DFT results

Interstitial O next to interstitial O in α-Al2O3 [R-3c] was studied in PBE0 (remark: O_i–O_i(-4) may not be converged), where its association energy (energy released on pairing) for (O_{i}-O_{i})⁴⁻ from O_{i}²⁻ + O_{i}²⁻ equals 0.08 eV.

Be on Ga's site next to a vacancy of Ga in wurtzite GaN [P63mc] was studied in HSE06 hybrid DFT (remark: Be_Ga–v_Ga(0) can rearrange into a lower defect; Be_Ga–v_Ga can rearrange into a lower defect), where its association energy (energy released on pairing) for neutral defects equals 0.92 eV.

A nearest-neighbor In_{Ga}–Zr_{Ga} pair in monoclinic Ga2O3 was studied in PBE0, where its association energy (energy released on pairing) for (In_{Ga}-Zr_{Ga})¹⁺ from In_{Ga}⁰ + Zr_{Ga}¹⁺ equals 0.00 eV.

A nearest-neighbor F_{O}–O_{i} pair in ferroelectric orthorhombic HfO2 was studied in r2SCAN meta-GGA (remark: the host may rearrange around F_O–O_i(-3)), where its association energy (energy released on pairing) for (F_{O}-O_{i})³⁻ from F_{O}¹⁻ + O_{i}²⁻ equals 1.15 eV.